Computed values

TaV₃C₂ (#74) was studied in DFT (r2SCAN), where its states at the Fermi level equals 0.65 per eV per atom.
Within r2SCAN+rVV10, CsCeTe₂ (#166) is found to have a sizes of spin moments (with spin-orbit coupling, Ce) of 1.04 μB.